Computed values

crystal & symmetry & case & method & remark & WF [eV] \\
\hline
Sc6Ru5Ag & Immm & (001) surface, 13.5 Å film & vdW-DF2 & - & 4.35 \\
magnesium palladium arsenide (MgPd₂As) & - & thin film exposing the (001) face, ≈8-Å-thick layer, indices in the ordered crystal's lattice basis & r²SCAN & - & 4.52 \\
Au₅Ag₂Cu intermetallic & No. 139 & (100) surface plane, 4.0 Å slab & GGA-PBEsol & - & 5.11 \\
calcium nickel silicide (CaNi₄Si₂) & No. 140 & (101) surface plane, 5.1 Å slab & r²SCAN & doubtful: the cells may differ in a second way, such as a distortion that only some of them made, so their differences needn't come from the stated change & 3.57 \\